DFT results

[PBEsol ΔSCF on r²SCAN+rVV10 geometries] fluorinated wurtzite ZnO(10-10), with 11.9 F per nm², surface Zn atom (bonded to 2 O and F, and to I of the adsorbate; 1.1 Å below the adsorbate-free surface's top heavy atom) beside reacted SiH2I2 (split into FH2ISi (with F from the slab, with no bond to the surface) and I (on Zn)), coverage 0.75 per nm² (remark: its lab check passed, but had no case like this; the surface is metastable, as it has a lower form; its calibration, in a metal, may not carry over; other products may be lower): Zn 2p3/2 core ionization energy (relative to the vacuum level of the surface with no adsorbate, calibrated using one experimental peak) = 1027.96 eV